DFT results

## reaction Ru(dmbd)(CO)3* → Ru(dmbd)(CO)2* + CO* on Ru(0001) precovered with 5.0 O per nm², 1.59 nm² cell, dmbd: 2,3-dimethylbutadiene
optB88-vdW//rev-vdW-DF2 results
remark: the same calculation in rev-vdW-DF2 missed its lab check on clean surfaces' barriers
intrinsic activation energy of the surface step, from the adsorbed reactant: 0.05 eV
transition-state energy referenced to the vapour-phase reactant: -2.71 eV
difference in gas-referenced transition-state energy between the covered and clean surfaces (covered − clean): 0.65 eV